Computed values

With r2SCAN meta-GGA, we obtain for the (100) Ga2Si2O7 surface (P21/c, No. 14) (top layer O, then Ga, O and Si) a specific surface energy of 0.81 J m⁻². With r2SCAN meta-GGA, we obtain for the (010) YMg5Rh surface (Cmcm, No. 63) (top layer half a plane of Mg, then 2 Mg and Y) a specific surface energy of 0.93 J m⁻².